Calculated properties

[Boltzmann equation in PET-MAD, on a structure that the potential relaxed and DFT didn't] tetragonal magnesium tungsten oxide (MgW2O6) (P4_2/mnm), temperature: 300, grain: 50: off-diagonal fraction κOD/κL at 300 K (phonon Boltzmann transport, MLFF) = 3.70 %, four-phonon scattering fraction for heat-carrying phonons at 300 K (BTE, MLIP) = 5.8 %, MFP below which phonons contribute 50% of κ_lat at 300 K (ML potential, BTE) = 39.7 nm, lattice thermal conductivity κa at 300 K (Boltzmann transport, ML potential) = 10.41 W/mK, b-axis lattice thermal conductivity at 300 K (machine-learned interatomic potential, phonon BTE) = 10.41 W/mK, κL,c(300 K) from MLIP + phonon BTE = 8.75 W/mK
[Boltzmann equation in PET-MAD, on a structure that the potential relaxed and DFT didn't] MgBeTeS (R3m), temperature: 300: off-diagonal fraction κOD/κL at 300 K (phonon Boltzmann transport, MLFF) = 0.25 %, four-phonon scattering fraction for heat-carrying phonons at 300 K (BTE, MLIP) = 8.0 %, MFP below which phonons contribute 50% of κ_lat at 300 K (ML potential, BTE) = 107.0 nm, lattice thermal conductivity κa at 300 K (Boltzmann transport, ML potential) = 31.12 W/mK, b-axis lattice thermal conductivity at 300 K (machine-learned interatomic potential, phonon BTE) = 31.12 W/mK, κL,c(300 K) from MLIP + phonon BTE = 17.72 W/mK
[Boltzmann equation in PET-MAD, on a structure that the potential relaxed and DFT didn't] orthorhombic TiGeO4 (Cmmm), temperature: 300: off-diagonal fraction κOD/κL at 300 K (phonon Boltzmann transport, MLFF) = 2.98 %, four-phonon scattering fraction for heat-carrying phonons at 300 K (BTE, MLIP) = 8.3 %, MFP below which phonons contribute 50% of κ_lat at 300 K (ML potential, BTE) = 18.8 nm, lattice thermal conductivity κa at 300 K (Boltzmann transport, ML potential) = 14.60 W/mK, b-axis lattice thermal conductivity at 300 K (machine-learned interatomic potential, phonon BTE) = 12.12 W/mK, κL,c(300 K) from MLIP + phonon BTE = 25.17 W/mK
[Boltzmann equation in PET-MAD, on a structure that the potential relaxed and DFT didn't] Mg2SiO4 (Fd-3m), temperature: 300: off-diagonal fraction κOD/κL at 300 K (phonon Boltzmann transport, MLFF) = 2.61 %, four-phonon scattering fraction for heat-carrying phonons at 300 K (BTE, MLIP) = 2.8 %, MFP below which phonons contribute 50% of κ_lat at 300 K (ML potential, BTE) = 50.3 nm, lattice thermal conductivity κa at 300 K (Boltzmann transport, ML potential) = 30.17 W/mK, b-axis lattice thermal conductivity at 300 K (machine-learned interatomic potential, phonon BTE) = 30.17 W/mK, κL,c(300 K) from MLIP + phonon BTE = 30.17 W/mK; vs measured: Mg2SiO4 (forsterite, Pnma): thermal conductivity = 3.3 W/(m K) (ceramic), thermal conductivity = 5.573 W/(m K)
[Boltzmann equation in PET-MAD, on a structure that the potential relaxed and DFT didn't] orthorhombic ZrIBr (Pnnm), temperature: 300: off-diagonal fraction κOD/κL at 300 K (phonon Boltzmann transport, MLFF) = 0.32 %, four-phonon scattering fraction for heat-carrying phonons at 300 K (BTE, MLIP) = 3.5 %, MFP below which phonons contribute 50% of κ_lat at 300 K (ML potential, BTE) = 85.8 nm, lattice thermal conductivity κa at 300 K (Boltzmann transport, ML potential) = 12.63 W/mK, b-axis lattice thermal conductivity at 300 K (machine-learned interatomic potential, phonon BTE) = 0.42 W/mK, κL,c(300 K) from MLIP + phonon BTE = 14.57 W/mK
[Boltzmann equation in PET-MAD, on a structure that the potential relaxed and DFT didn't] rhombohedral copper cadmium scandium oxide (CuCdScO3) (R3m), temperature: 300: off-diagonal fraction κOD/κL at 300 K (phonon Boltzmann transport, MLFF) = 5.04 %, four-phonon scattering fraction for heat-carrying phonons at 300 K (BTE, MLIP) = 18.5 %, MFP below which phonons contribute 50% of κ_lat at 300 K (ML potential, BTE) = 14.7 nm, lattice thermal conductivity κa at 300 K (Boltzmann transport, ML potential) = 3.77 W/mK, b-axis lattice thermal conductivity at 300 K (machine-learned interatomic potential, phonon BTE) = 3.77 W/mK, κL,c(300 K) from MLIP + phonon BTE = 4.42 W/mK
[Boltzmann equation in PET-MAD, on a structure that the potential relaxed and DFT didn't] tetragonal Zn2GaPN4 (I-42m), temperature: 300, grain: 20: off-diagonal fraction κOD/κL at 300 K (phonon Boltzmann transport, MLFF) = 0.32 %, four-phonon scattering fraction for heat-carrying phonons at 300 K (BTE, MLIP) = 3.4 %, MFP below which phonons contribute 50% of κ_lat at 300 K (ML potential, BTE) = 299.8 nm, lattice thermal conductivity κa at 300 K (Boltzmann transport, ML potential) = 54.56 W/mK, b-axis lattice thermal conductivity at 300 K (machine-learned interatomic potential, phonon BTE) = 54.56 W/mK, κL,c(300 K) from MLIP + phonon BTE = 48.74 W/mK
[Boltzmann equation in PET-MAD, on a structure that the potential relaxed and DFT didn't] rhombohedral copper aluminum oxide (CuAlO2) (R-3m), temperature: 300: off-diagonal fraction κOD/κL at 300 K (phonon Boltzmann transport, MLFF) = 0.30 %, four-phonon scattering fraction for heat-carrying phonons at 300 K (BTE, MLIP) = 7.8 %, MFP below which phonons contribute 50% of κ_lat at 300 K (ML potential, BTE) = 98.5 nm, lattice thermal conductivity κa at 300 K (Boltzmann transport, ML potential) = 51.64 W/mK, b-axis lattice thermal conductivity at 300 K (machine-learned interatomic potential, phonon BTE) = 51.64 W/mK, κL,c(300 K) from MLIP + phonon BTE = 81.02 W/mK; vs measured: thermal conductivity = 3.5 W/(m K) (delafossite, 298 K, bulk material), thermal conductivity = 3.5 W/(m K) (delafossite, 298 K)
[Boltzmann equation in PET-OMat, on a structure that the potential relaxed and DFT didn't] monoclinic samarium disulfide (SmS2) (P2_1/c), temperature: 300: off-diagonal fraction κOD/κL at 300 K (phonon Boltzmann transport, MLFF) = 5.25 %, four-phonon scattering fraction for heat-carrying phonons at 300 K (BTE, MLIP) = 5.5 %, MFP below which phonons contribute 50% of κ_lat at 300 K (ML potential, BTE) = 17.8 nm, lattice thermal conductivity κa at 300 K (Boltzmann transport, ML potential) = 2.41 W/mK, b-axis lattice thermal conductivity at 300 K (machine-learned interatomic potential, phonon BTE) = 2.95 W/mK, κL,c(300 K) from MLIP + phonon BTE = 2.71 W/mK
[Boltzmann equation in PET-MAD, on a structure that the potential relaxed and DFT didn't] orthorhombic barium calcium mercury antimonide (BaCaHgSb2) (Cmc2_1), temperature: 300: off-diagonal fraction κOD/κL at 300 K (phonon Boltzmann transport, MLFF) = 10.72 %, four-phonon scattering fraction for heat-carrying phonons at 300 K (BTE, MLIP) = 8.6 %, MFP below which phonons contribute 50% of κ_lat at 300 K (ML potential, BTE) = 17.9 nm, lattice thermal conductivity κa at 300 K (Boltzmann transport, ML potential) = 0.96 W/mK, b-axis lattice thermal conductivity at 300 K (machine-learned interatomic potential, phonon BTE) = 0.54 W/mK, κL,c(300 K) from MLIP + phonon BTE = 0.76 W/mK
[Boltzmann equation in PET-OMat, on a structure that the potential relaxed and DFT didn't] AgSr3LaMn2O9 (P321), temperature: 300: off-diagonal fraction κOD/κL at 300 K (phonon Boltzmann transport, MLFF) = 42.18 %, four-phonon scattering fraction for heat-carrying phonons at 300 K (BTE, MLIP) = 8.8 %, MFP below which phonons contribute 50% of κ_lat at 300 K (ML potential, BTE) = 5.2 nm, lattice thermal conductivity κa at 300 K (Boltzmann transport, ML potential) = 0.94 W/mK, b-axis lattice thermal conductivity at 300 K (machine-learned interatomic potential, phonon BTE) = 0.94 W/mK, κL,c(300 K) from MLIP + phonon BTE = 1.77 W/mK
[Boltzmann equation in PET-OMat, on a structure that the potential relaxed and DFT didn't] tetragonal titanium platinum tin silicide (Ti2Pt2SnSi) (I-42d), temperature: 300: off-diagonal fraction κOD/κL at 300 K (phonon Boltzmann transport, MLFF) = 2.30 %, four-phonon scattering fraction for heat-carrying phonons at 300 K (BTE, MLIP) = 3.2 %, MFP below which phonons contribute 50% of κ_lat at 300 K (ML potential, BTE) = 119.7 nm, lattice thermal conductivity κa at 300 K (Boltzmann transport, ML potential) = 14.84 W/mK, b-axis lattice thermal conductivity at 300 K (machine-learned interatomic potential, phonon BTE) = 14.84 W/mK, κL,c(300 K) from MLIP + phonon BTE = 13.64 W/mK
[Boltzmann equation in PET-MAD, on a structure that the potential relaxed and DFT didn't] orthorhombic rubidium sodium calcium iodide (RbNaCaI4) (Pnma), temperature: 300: off-diagonal fraction κOD/κL at 300 K (phonon Boltzmann transport, MLFF) = 27.00 %, four-phonon scattering fraction for heat-carrying phonons at 300 K (BTE, MLIP) = 20.0 %, MFP below which phonons contribute 50% of κ_lat at 300 K (ML potential, BTE) = 4.4 nm, lattice thermal conductivity κa at 300 K (Boltzmann transport, ML potential) = 0.26 W/mK, b-axis lattice thermal conductivity at 300 K (machine-learned interatomic potential, phonon BTE) = 0.66 W/mK, κL,c(300 K) from MLIP + phonon BTE = 0.25 W/mK
[Boltzmann equation in PET-MAD, on a structure that the potential relaxed and DFT didn't] tetragonal CuCdBeGaTe4 (I-4), temperature: 300: off-diagonal fraction κOD/κL at 300 K (phonon Boltzmann transport, MLFF) = 0.62 %, four-phonon scattering fraction for heat-carrying phonons at 300 K (BTE, MLIP) = 13.2 %, MFP below which phonons contribute 50% of κ_lat at 300 K (ML potential, BTE) = 192.3 nm, lattice thermal conductivity κa at 300 K (Boltzmann transport, ML potential) = 7.62 W/mK, b-axis lattice thermal conductivity at 300 K (machine-learned interatomic potential, phonon BTE) = 7.62 W/mK, κL,c(300 K) from MLIP + phonon BTE = 6.76 W/mK
[Boltzmann equation in PET-MAD, on a structure that the potential relaxed and DFT didn't] orthorhombic CsSrAsSe4 (P2_12_12_1), temperature: 300: off-diagonal fraction κOD/κL at 300 K (phonon Boltzmann transport, MLFF) = 33.69 %, four-phonon scattering fraction for heat-carrying phonons at 300 K (BTE, MLIP) = 12.3 %, MFP below which phonons contribute 50% of κ_lat at 300 K (ML potential, BTE) = 10.0 nm, lattice thermal conductivity κa at 300 K (Boltzmann transport, ML potential) = 0.24 W/mK, b-axis lattice thermal conductivity at 300 K (machine-learned interatomic potential, phonon BTE) = 0.42 W/mK, κL,c(300 K) from MLIP + phonon BTE = 0.40 W/mK
[Boltzmann equation in PET-MAD, on a structure that the potential relaxed and DFT didn't] orthorhombic scandium hafnium oxide (Sc2HfO5) (Cmcm), temperature: 300, grain: 20: off-diagonal fraction κOD/κL at 300 K (phonon Boltzmann transport, MLFF) = 3.70 %, four-phonon scattering fraction for heat-carrying phonons at 300 K (BTE, MLIP) = 4.1 %, MFP below which phonons contribute 50% of κ_lat at 300 K (ML potential, BTE) = 58.6 nm, lattice thermal conductivity κa at 300 K (Boltzmann transport, ML potential) = 14.72 W/mK, b-axis lattice thermal conductivity at 300 K (machine-learned interatomic potential, phonon BTE) = 8.25 W/mK, κL,c(300 K) from MLIP + phonon BTE = 11.59 W/mK
[Boltzmann equation in PET-MAD, on a structure that the potential relaxed and DFT didn't] cubic RhSbTe (P2_13), temperature: 300: off-diagonal fraction κOD/κL at 300 K (phonon Boltzmann transport, MLFF) = 1.48 %, four-phonon scattering fraction for heat-carrying phonons at 300 K (BTE, MLIP) = 4.2 %, MFP below which phonons contribute 50% of κ_lat at 300 K (ML potential, BTE) = 90.9 nm, lattice thermal conductivity κa at 300 K (Boltzmann transport, ML potential) = 17.67 W/mK, b-axis lattice thermal conductivity at 300 K (machine-learned interatomic potential, phonon BTE) = 17.67 W/mK, κL,c(300 K) from MLIP + phonon BTE = 17.67 W/mK
[Boltzmann equation in PET-MAD, on a structure that the potential relaxed and DFT didn't] rhombohedral bismuth copper rhodium selenide (Bi6CuRh7Se10) (R-3), temperature: 300: off-diagonal fraction κOD/κL at 300 K (phonon Boltzmann transport, MLFF) = 18.33 %, four-phonon scattering fraction for heat-carrying phonons at 300 K (BTE, MLIP) = 10.2 %, MFP below which phonons contribute 50% of κ_lat at 300 K (ML potential, BTE) = 27.2 nm, lattice thermal conductivity κa at 300 K (Boltzmann transport, ML potential) = 1.19 W/mK, b-axis lattice thermal conductivity at 300 K (machine-learned interatomic potential, phonon BTE) = 1.19 W/mK, κL,c(300 K) from MLIP + phonon BTE = 1.09 W/mK
[Boltzmann equation in PET-OMat, on a structure that the potential relaxed and DFT didn't] tetragonal cerium tin oxide (CeSn7O16) (P-42_1m), temperature: 300: off-diagonal fraction κOD/κL at 300 K (phonon Boltzmann transport, MLFF) = 11.65 %, four-phonon scattering fraction for heat-carrying phonons at 300 K (BTE, MLIP) = 5.0 %, MFP below which phonons contribute 50% of κ_lat at 300 K (ML potential, BTE) = 22.7 nm, lattice thermal conductivity κa at 300 K (Boltzmann transport, ML potential) = 8.55 W/mK, b-axis lattice thermal conductivity at 300 K (machine-learned interatomic potential, phonon BTE) = 8.55 W/mK, κL,c(300 K) from MLIP + phonon BTE = 7.82 W/mK
[Boltzmann equation in PET-MAD, on a structure that the potential relaxed and DFT didn't] monoclinic strontium orthotellurate (Sr3TeO6) (P2_1/c), temperature: 300: off-diagonal fraction κOD/κL at 300 K (phonon Boltzmann transport, MLFF) = 32.26 %, four-phonon scattering fraction for heat-carrying phonons at 300 K (BTE, MLIP) = 7.0 %, MFP below which phonons contribute 50% of κ_lat at 300 K (ML potential, BTE) = 11.1 nm, lattice thermal conductivity κa at 300 K (Boltzmann transport, ML potential) = 1.09 W/mK, b-axis lattice thermal conductivity at 300 K (machine-learned interatomic potential, phonon BTE) = 1.61 W/mK, κL,c(300 K) from MLIP + phonon BTE = 1.15 W/mK
[Boltzmann equation in PET-MAD, on a structure that the potential relaxed and DFT didn't] trigonal NaHf4TiCo5Sb4Te2 (P3m1), temperature: 300: off-diagonal fraction κOD/κL at 300 K (phonon Boltzmann transport, MLFF) = 3.65 %, four-phonon scattering fraction for heat-carrying phonons at 300 K (BTE, MLIP) = 5.1 %, MFP below which phonons contribute 50% of κ_lat at 300 K (ML potential, BTE) = 25.9 nm, lattice thermal conductivity κa at 300 K (Boltzmann transport, ML potential) = 6.21 W/mK, b-axis lattice thermal conductivity at 300 K (machine-learned interatomic potential, phonon BTE) = 6.21 W/mK, κL,c(300 K) from MLIP + phonon BTE = 1.00 W/mK
[Boltzmann equation in PET-MAD, on a structure that the potential relaxed and DFT didn't] KScO2 (R-3m), temperature: 300: off-diagonal fraction κOD/κL at 300 K (phonon Boltzmann transport, MLFF) = 2.45 %, four-phonon scattering fraction for heat-carrying phonons at 300 K (BTE, MLIP) = 10.6 %, MFP below which phonons contribute 50% of κ_lat at 300 K (ML potential, BTE) = 15.9 nm, lattice thermal conductivity κa at 300 K (Boltzmann transport, ML potential) = 10.34 W/mK, b-axis lattice thermal conductivity at 300 K (machine-learned interatomic potential, phonon BTE) = 10.34 W/mK, κL,c(300 K) from MLIP + phonon BTE = 7.19 W/mK
[Boltzmann equation in PET-OMat, on a structure that the potential relaxed and DFT didn't] rhombohedral Li2HfTiRhIrGeSi (R3m), temperature: 300: off-diagonal fraction κOD/κL at 300 K (phonon Boltzmann transport, MLFF) = 1.47 %, four-phonon scattering fraction for heat-carrying phonons at 300 K (BTE, MLIP) = 4.1 %, MFP below which phonons contribute 50% of κ_lat at 300 K (ML potential, BTE) = 43.9 nm, lattice thermal conductivity κa at 300 K (Boltzmann transport, ML potential) = 10.21 W/mK, b-axis lattice thermal conductivity at 300 K (machine-learned interatomic potential, phonon BTE) = 10.21 W/mK, κL,c(300 K) from MLIP + phonon BTE = 6.48 W/mK
[Boltzmann equation in PET-MAD, on a structure that the potential relaxed and DFT didn't] trigonal Y2TeS2 (P-3m1), temperature: 300: off-diagonal fraction κOD/κL at 300 K (phonon Boltzmann transport, MLFF) = 3.30 %, four-phonon scattering fraction for heat-carrying phonons at 300 K (BTE, MLIP) = 9.1 %, MFP below which phonons contribute 50% of κ_lat at 300 K (ML potential, BTE) = 17.1 nm, lattice thermal conductivity κa at 300 K (Boltzmann transport, ML potential) = 2.87 W/mK, b-axis lattice thermal conductivity at 300 K (machine-learned interatomic potential, phonon BTE) = 2.87 W/mK, κL,c(300 K) from MLIP + phonon BTE = 3.07 W/mK